DFT results

Calculations on the reaction of [Zr(OH)₄(H₂O)₂] with NO₃⁻ and H⁺ in water to give [Zr(NO₃)(OH)₃(H₂O)₂] and H₂O (ligand, in any protonation state: nitrate) with r2SCAN-D4/SMD//B3LYP-D4 with no outer waters and a literature proton hydration energy (remark: not checked against measurements, and ωB97M-V/SMD's mean absolute error on binding constants is 8.1 log units) yield a log K at 25 °C of 5.5.